Computed values

We ran r2SCAN+rVV10 shifted to the HSE06 gap on CsGd2CuSeS3 (space group Cmcm) and found that its zero-frequency electronic refractive index is 2.43, its ion-clamped dielectric constant is 5.91, its refractive index at 589 nm is 2.61, its optical anisotropy Δn in the long-wavelength limit is 0.116, its optical birefringence at 589 nm is 0.163 and its absorption threshold for vertical transitions at α = 1 μm⁻¹ is 2.84 eV.